TaAl$_3$ (tantalum trialuminide) [I4/mmm], decohesion between adjacent (110) planes, D022 structure, with a stepped cut in a cell of 5.42 × 8.50 Å
functional: RPBE on rescaled r2SCAN geometries
remark: not checked against measurements
Griffith work of fracture after relaxation (both fracture surfaces together, lowest-energy structure identified by r2SCAN): 3.39 J/m^2

Re (rhenium) [P6$_3$/mmc], decohesion between adjacent (10$\bar{1}$0) planes, split where the atomic layer spacing is 1.59 Å
functional: r2SCAN
remark: not checked against measurements; in r2SCAN the structure is unstable, or nearly so, even before it's strained
work of cleavage into two relaxed (1×1) surfaces: 6.25 J/m^2
unrelaxed cleavage energy (total for both faces): 6.52 J/m^2
critical cleavage stress σ$_c$ for rigid separation: 42.0 GPa
crack opening at the maximum of the traction–separation curve: 0.45 angstrom
ideal work of separation per severed bond (no relaxation): 0.83 eV

Cu (copper) [Fm$\bar{3}$m], brittle cleavage along a (100) sheet of Zr solutes occupying Cu lattice sites, Zr areal density 3.92 nm⁻², i.e. 1 per 4 in-plane primitive cells, uncharged cell, interlayer spacing 1.79 Å at the cut
functional: RPBE on rescaled r2SCAN geometries
remark: not checked against measurements
relaxed cleavage energy (sum over both faces): 2.44 J/m^2

AlN (aluminum nitride) [P6$_3$mc], decohesion between adjacent (0001) planes, wurtzite, cleaved between planes 1.90 Å apart, Al-terminated on one face and N-terminated on the other
functional: r2SCAN
remark: not checked against measurements; may depend on the slab's thickness
work of cleavage into two relaxed (1×1) surfaces: 7.49 J/m^2
unrelaxed cleavage energy (total for both faces): 7.96 J/m^2
ideal work of separation per severed bond (no relaxation): 4.15 eV

Ru (ruthenium metal) [P6$_3$/mmc], brittle cleavage along a (0001) sheet of As solutes occupying Ru lattice sites, As areal density 3.95 nm⁻², i.e. 1 per 4 in-plane primitive cells, uncharged cell, interlayer spacing 2.13 Å at the cut
functional: RPBE on rescaled r2SCAN geometries
remark: not checked against measurements; may be of another magnetic state
relaxed cleavage energy (sum over both faces): 3.70 J/m^2